DFT (PBE) gives TiMnCuAs (titanium manganese copper arsenide) in #141 a volume of 14 Å³/atom. PBE+D3 predicts that SrPbF$_2$I$_2$ in #166 has a volume of 30 Å³/atom. DFT (r2SCAN) predicts that WMoO$_6$ (tungsten molybdenum oxide) in #38 has a volume of 14 Å³/atom. MACE-MPA-0+D3(BJ) (machine-learned potential) gives SnHgZnTe3 in Cm a volume of 34 Å³/atom.